First-principles data

formula & symmetry & system & functional & electronic DOS in a window of about ±0.2 eV centered on the Fermi energy [states/eV per atom] \\
\hline
hexagonal Sc$_3$Pt$_3$CuGe$_2$(10$\bar{1}$0) surface & P$\bar{6}$2m, #189 & 11.4 Å film & GGA-PBEsol & 0.661 \\